Simulation summary

Crystal; Symmetry; System; Functional; Remark; Surface energy σ [J m⁻²]
Li₆AgCd₂ (12-32); R-3m; -; DFT (r2SCAN); -; 0.66
Cs₂TeO₄ (013); Pnma; -; DFT (r2SCAN); -; 0.22
Ag₂MgGeO₄ (123); I-4; -; DFT (r2SCAN); may be polar; 1.05
Na₄FeAl₃O₈ (011); P1; -; DFT (r2SCAN); may be polar; 1.33
brownmillerite-type Ca₂Al₂O₅ (011); -; -; DFT (r2SCAN); may be polar; 1.70
inverse spinel NiFe2O4; Imma; (110) surface; r2SCAN+U; -; 1.52
Zr₄Ir (121); I4/m; -; r2SCAN+rVV10; -; 1.86
Na₂MnGeS₄ (213); I-4; -; DFT (r2SCAN); perhaps lowered by a distortion; 0.52
Y₆Ir₅ (001); I4/mmm; -; DFT (r2SCAN); -; 0.82
cubic perovskite KSnCl₃ (221); -; -; r2SCAN+rVV10; perhaps lowered by a distortion; 0.05
Cs₃SiF₇ (310); P4/mbm; -; DFT (r2SCAN); -; 0.24
MnSc₂Se₂S₂ (101); Imma; -; DFT (r2SCAN); -; 0.72
wolframite-type ScNbO4; P2/c; (111) surface; DFT (r2SCAN); -; 1.27
K₂NaOBr (110); P4/mmm; -; DFT (r2SCAN); -; 0.37
MnBe₃ (112); P4/mmm; -; DFT (r2SCAN); -; 2.71
thortveitite-type In2Ge2O7; C2/m; (111) surface; DFT (r2SCAN); -; 1.06
Nb3Se4; P63/m; (10-10) surface; DFT (r2SCAN); -; 0.63
double perovskite Ca₂ScSbO₆ (11-1); -; -; DFT (r2SCAN); -; 1.42
SrLaNiRuO₆ (010); Pc; -; DFT (r2SCAN); -; 1.33
TaGaAl₂ (001); I4/mmm; -; DFT (r2SCAN); -; 1.99
Sr₂Ni₈P (011); Amm2; -; DFT (r2SCAN); -; 1.39
InTe-I (110); -; -; DFT (r2SCAN); -; 0.14
Li₄FeSbO₆ (10-1); C2; -; r2SCAN+U; -; 0.95
Al₂CTe (103); I-42d; -; DFT (r2SCAN); -; 1.12
magnesiochromite (MgCr₂O₄); -; (100) face; DFT-PBEsol; may be polar; 1.74
Co₄Ni₃ (001); I4/mmm; -; DFT (r2SCAN); -; 2.52
Ca₃NbO₆ (21-31); R-3; -; DFT (r2SCAN); -; 0.58
Na5GaGe2; P21/m; (10-1) surface; DFT (r2SCAN); -; 0.35
In₄SbAs₃ (211); P-43m; -; r2SCAN+rVV10; -; 0.80
MnFeP₂ (110); Pmc2₁; -; DFT (r2SCAN); -; 1.33
Ti₃TaIn₂N₂ (01-11); P3m1; -; DFT (r2SCAN); -; 1.64
Zr₄AlC₃ (0001); P6₃/mmc; -; DFT (r2SCAN); -; 1.93